Simulation summary

- amorphous Al2SiO5, one H2O molecule, at one cell's lowest site, centred 2.22 Å from the nearest atom of the undisturbed glass, closest contact H to O 1.71 Å, at rest: r2SCAN+rVV10 (remark: a learned potential made the glass; for the intact gas, which may also react with the glass) 7th highest harmonic normal-mode frequency of the gas species with the glass network fixed 410 cm⁻¹, 8th highest harmonic normal-mode frequency of the gas species with the glass network fixed 380 cm⁻¹, 9th highest harmonic normal-mode frequency of the gas species with the glass network fixed 290 cm⁻¹
- TiSi₂ (Fddd, No. 70), Fe diffusing by the vacancy mechanism, on the Ti sublattice, in a pair with one Ti vacancy, cell setting with a < b < c: optB86b-vdW on r2SCAN geometries Fe magnetic moment in the lowest-energy configuration 0.0 μB
- InGaZnO₄ (amorphous, bare surface), Si atom (bonded to 2 H and 2 I, and to O of the surface) of intact adsorbed SiH2I2, surface coverage 0.86 nm⁻²: r2SCAN+rVV10 (remark: one small patch, and a learned potential made the glass; at best metastable, as a reacted form is lower) shortest Si-H bond distance 1.47 Å, longest Si–H bond length 1.64 Å, shortest Si-I bond distance 2.55 Å, longest Si–I bond length 2.68 Å, Si(adsorbate)-O(surface) bond distance 1.67 Å, z coordinate relative to the highest non-hydrogen atom of the slab without adsorbate 0.1 Å
- ZnTe, Zn-site Fe (Fe(Zn)): HSE06 (remark: this method missed its lab check) highest thermodynamically stable charge state 0.00 e, lower end of the stable charge-state range -1 e
- pseudomorphic V/Cu(111): r2SCAN+rVV10 (remark: this method missed its lab check on wetting) layer 1 addition energy per atom, relative to the equilibrium bulk metal (negative: wets) 0.82 eV, energy per atom to add ML 2, referenced to strain-free bulk metal 0.07 eV, energy per atom to add ML 3, referenced to strain-free bulk metal 0.18 eV, excess surface energy of the monolayer-covered substrate over the bare substrate, bulk-metal reference 2.40 J/m², monolayer binding energy per adatom, relative to atoms in vacuum, for the first ML (> 0 if bound) 4.09 eV, first-monolayer subsurface energy relative to the surface overlayer, per atom (negative if burial is favoured) -0.35 eV
- Sc-doped anatase TiO₂ with 2 Sc substituting for Ti and 1 oxygen vacancy per 8 formula units, stress-free P1 structure, lowest-energy arrangement identified: DD-PBE0 on r2SCAN+rVV10 geometries (remark: not checked against measurements; the anatase cell is probably only metastable; the anatase cell is partly reconstructed) theoretical electronic band gap 4.60 eV
- amorphous In-Ga-Zn-O (In:Ga:Zn = 3:1:2), Zn atom (bonded to 4 O at 1.97 to 2.04 Å), quenched structure 3, no defects: HSE06 on r2SCAN geometries (remark: such values missed their lab check; a learned potential made the glass) ⁶⁷Zn quadrupole coupling C_Q (eQV_zz/h) 13.7 MHz
- wurtzite AlN with 16.7% B on the cation sublattice, fully relaxed, single Al₄₀B₈N₄₈ SQS, single domain: LDA (remark: not checked against measurements) elastic modulus C11 431 GPa, elastic modulus C12 152 GPa, elastic modulus C13 124 GPa, elastic modulus C33 399 GPa, elastic modulus C44 128 GPa
- single N-for-O substitution in amorphous-phase Ga₂O₃, 3-fold O site, pre-defect bonds to Ga of 1.82/1.87/2.16 Å: HSE06 (relaxed in HSE06) (remark: a learned potential made the glass; not checked against measurements, and a related check on crystals missed; one site in one model) effective U of the defect -0.28 eV
- amorphous ternary oxide containing indium and zinc in a mole ratio of 1 to 3, O atom (neighbours Zn at 2.04 Å (which has 4 O), In at 2.15 Å (5 O), In at 2.18 Å (5 O), In at 2.26 Å (6 O)), quenched structure 4, no defects: LAK ΔSCF on r2SCAN geometries (remark: not checked against measurements; a learned potential made the glass) O 1s binding energy relative to the average for oxygen in the defect-free film 0.62 eV
- quartz (SiO₂) (P3₂21, No. 154), O vacancy defect next to Si-site Zr (Vac(O)–Zr(Si)), charge -1, spin 1/2, about C1 symmetry, nucleus: O with 2 Si at 1.61 to 1.62 Å, 3.55 Å from the atom with the most spin: PBEsol on HSE06 geometries isotropic hyperfine interaction with the oxygen-17 nucleus -17.3 MHz, anisotropic ¹⁷O hyperfine coupling constant b (A∥ = a + 2b) -0.68 MHz, e²qQ/h for ¹⁷O -5.20 MHz, net unpaired spin inside the atomic Voronoi polyhedron 0.029 electrons
- Si2 adsorbed on Co/Si-terminated CoSi(100): RPBE//rev-vdW-DF2 (remark: the same calculation in rev-vdW-DF2 missed its lab check) reaction energy of formation from gaseous SiH₄ and gaseous H₂ -0.44 eV
- reaction SiOC(CH3)(CHC(CH3)(O))* → acac* + Si* on Ni/Si-terminated NiSi(010) (axes b < a < c), acac: acetylacetonate: r2SCAN+rVV10//rev-vdW-DF2 (remark: the same calculation in rev-vdW-DF2 missed its lab check) transition-state energy relative to the adsorbed reactant 0.99 eV
- SiH₄* → SiH₃* + H* on O-precovered, Si-terminated tetragonal MoSi₂(112) (7.3 O/nm²), A = 1.24 nm²: rev-vdW-DF2 (remark: not checked against measurements; the surface itself rearranges; the layer rearranges into a lower form than its reference; the layer has a lower arrangement that the search missed; may include a further rebuilding of the surface) ΔEr (each adsorbed species calculated separately) -1.18 eV
- argutite (GeO₂), Ge-site Ti (Ti(Ge)), total magnetic moment 0 μB for q = 0 and 1 μB for q = -1: HSE06 + one-dimensional multiphonon theory (remark: such values missed their lab check badly, and real capture can be far faster) direct multiphonon-emission cross section for conduction-band electron capture at 300 K, q = 0 3.7e-18 cm², direct multiphonon-emission cross section for conduction-band electron capture at 150 K, q = 0 3.5e-18 cm², direct multiphonon-emission cross section for conduction-band electron capture at 450 K, q = 0 5.2e-18 cm², direct multiphonon electron capture coefficient at 300 K for the defect in charge state 0 8.3e-11 cm³/s, activation energy of the electron capture cross-section near 300 K, charge state 0 0.02 eV
- amorphous In-Ga-Zn oxide (In:Ga:Zn = 1:1:2), Zn atom (bonded to 3 O at 1.82 to 2.04 Å), defect-free, quenched sample 4: r2SCAN (remark: such values missed their lab check; a learned potential made the glass) ⁶⁷Zn quadrupole coupling C_Q (eQV_zz/h) 47.6 MHz, electric field gradient asymmetry parameter 0.84
- solid Ba(C12H26O6)(hfac)2 (C12H26O6 has SMILES COCCOCCOCCOCCOCCOC), molecular crystal, space group C2/c, 4 formula units per primitive cell: r2SCAN-D4//rev-vdW-DF2 (remark: the same calculation in rev-vdW-DF2 missed its lab check on differences between like compounds) electronic energy change on sublimation (no vibrational terms) 148.4 kJ mol⁻¹, latent heat of sublimation at 298 K, estimated by subtracting 2RT from the static energy 143.5 kJ mol⁻¹, D4 dispersion contribution to the static sublimation energy 94.0 kJ mol⁻¹
- Cl-covered Ge(001)-2×1, reaction H2(g) + Cl* → H* + HCl(g) (exchange with a surface group; the two bonds swap partners) at a surface Ge atom, 2.56 nm² cell: HSE06-D3(BJ)//r2SCAN+rVV10 (remark: not checked against measurements) surface reaction barrier from the adsorbed reactant, E_act 1.72 eV, ETS relative to separated reactants 1.67 eV, reverse barrier from the adsorbed products 1.28 eV
- HfO₂ (polar orthorhombic, No. 29) doped with Sc on 12.5% of cation sites and F on 6.25% of anion sites, no applied stress, one SQS realization with cell contents Hf₂₈Sc₄O₆₀F₄: r2SCAN (remark: not checked against measurements) average high-frequency dielectric constant ε∞ 4.56
- magnesium–ruthenium neutral-atom pair in isolation, zero of energy at infinitely separated atoms, lowest electronic state obtained: scalar-relativistic Hartree-Fock (remark: not checked against measurements) two-body interaction energy at 0.2 Å separation 9750.4 eV, two-body interaction energy at 0.25 Å separation 5985.2 eV, two-body interaction energy at 0.3 Å separation 3906.8 eV, two-body interaction energy at 0.35 Å separation 2697.4 eV, two-body interaction energy at 0.4 Å separation 1943.5 eV, two-body interaction energy at 0.45 Å separation 1415.6 eV
- the gas-phase reaction SiH(NMe2)3 + HF → SiF(NMe2)3 + H2: PBE0-D3(BJ) (remark: not checked against measurements; the barrier from the reactants' complex may be much higher) enthalpy of activation at 298 K (one step, relative to separated reactants) 101.2 kJ mol⁻¹, activation entropy ΔS‡ at 298 K and 1 bar, elementary step, referenced to the isolated reactants -151 J/(mol K)
- Si(001)-(2×1):H with one Ga atom in the nearest like top-layer position not directly bonded to the reaction site, which is itself not part of the H coverage, reaction SiH2Cl2(g) → SiH2Cl* + Cl* (dissociative adsorption) at the two atoms of one dimer (bare Si and bare Si), no H bonded to Ga, surface unit cell of 2.36 nm²: transition-state theory on HSE06-D3(BJ)//r2SCAN+rVV10 (remark: r2SCAN+rVV10 missed its lab check on barriers) log₁₀ of the first-order rate constant for reaction from the adsorbed state, in s⁻¹, at 1000 °C 11.4
- gaseous Zr(SiH3)(OMe)3, name: trimethoxo(silyl)zirconium: binary-encounter-Bethe (BEB) theory on Hartree-Fock orbitals with an ωB97M-V threshold (remark: not checked against measurements; Hartree-Fock's electronic state may differ from DFT's) electron-impact TICS at 70 eV 21.0 Å², electron-impact TICS at 100 eV 20.7 Å², electron-impact TICS at 200 eV 16.7 Å², electron-impact TICS at 500 eV 9.94 Å², electron-impact TICS at 1000 eV 6.06 Å²
- bare (111) surface of Cu₂O, ordered monolayer of C6H6O (R-OH → RO* + H*, R = phenyl, H* on a surface anion), 4.84 molecules/nm², 3 per cell: BEEF-vdW on rev-vdW-DF2 geometries (remark: not checked against measurements; a non-stoichiometric surface may be more stable; not every molecule is bonded to the surface; protons moved, so the layer isn't quite the equation's product; includes a rearrangement of the surface) ΔE_rxn per molecule (vs uncoated surface + gas, negative if favourable) -0.83 eV